Calculated properties

r2SCAN+rVV10 gives K2Ag3AuTe3 (potassium silver gold telluride) (No. 12) a magnetization M of 0.00 μ_B/atom. r2SCAN+U predicts that CuMgFeO3 (copper magnesium iron oxide) (No. 12) has a magnetization M of 0.00 μ_B/atom. r2SCAN+rVV10 gives CuMgAlTe3 (copper magnesium aluminum telluride) (No. 17) a magnetization M of 0.00 μ_B/atom. DFT (r2SCAN) predicts that RuReO4 (ruthenium rhenium oxide) (No. 30) has a magnetization M of 0.00 μ_B/atom. DFT (r2SCAN) gives YTiN (yttrium titanium nitride) (No. 35) a magnetization M of 0.02 μ_B/atom. DFT (r2SCAN) gives ScS2 (scandium sulfide) (No. 13) a magnetization M of 0.00 μ_B/atom. r2SCAN+rVV10 predicts that FeP3N6 (I-42d) has a magnetization M of 0.00 μ_B/atom. DFT (r2SCAN) predicts that Cu2RuO5 (copper ruthenium oxide) (No. 74) has a magnetization M of 0.00 μ_B/atom. r2SCAN+U predicts that AsFTi2 (No. 65) has a magnetization M of 0.00 μ_B/atom. DFT (r2SCAN) predicts that Cs3Au3Bi2 (Cmce) has a magnetization M of 0.00 μ_B/atom. DFT (r2SCAN) gives Pd5Te2 (palladium telluride) (No. 12) a magnetization M of 0.00 μ_B/atom. r2SCAN+rVV10 gives La2O7W (No. 14) a magnetization M of 0.00 μ_B/atom. DFT (r2SCAN) gives B27Li4Mo4Nb4W (No. 157) a magnetization M of 0.00 μ_B/atom. rev-vdW-DF2 predicts that Sc2MnCo3 intermetallic (No. 194) (remark: the magnetic order is undecided) has a magnetization M of 0.33 μ_B/atom. DFT (r2SCAN) predicts that Zr5O3 (zirconium oxide) (No. 12) has a magnetization M of 0.00 μ_B/atom. DFT (r2SCAN) predicts that strontium dichloride (No. 136) has a magnetization M of 0.00 μ_B/atom. r2SCAN+U predicts that InAl2TiO6 (P1) (remark: the magnetic order is undecided) has a magnetization M of 0.10 μ_B/atom. DFT (r2SCAN) predicts that K3OsNb2O9 (potassium osmium niobium oxide) (No. 123) has a magnetization M of 0.00 μ_B/atom. r2SCAN+rVV10 gives Mg3In4Te9 (magnesium indium telluride) (No. 5) a magnetization M of 0.00 μ_B/atom. r2SCAN+rVV10 gives ZrRuF8 (zirconium ruthenium fluoride) (No. 14) a magnetization M of 0.00 μ_B/atom. DFT (r2SCAN) gives La3CuO5 (lanthanum copper oxide) (No. 14) a magnetization M of 0.00 μ_B/atom. DFT (r2SCAN) gives In2NbO5 (Cc) a magnetization M of 0.00 μ_B/atom. DFT (r2SCAN) gives MgPdC (magnesium palladium carbide) (No. 12) a magnetization M of 0.00 μ_B/atom. DFT (r2SCAN) gives La3ScGe3 (lanthanum scandium germanide) (No. 55) (remark: the magnetic order is undecided) a magnetization M of 0.10 μ_B/atom.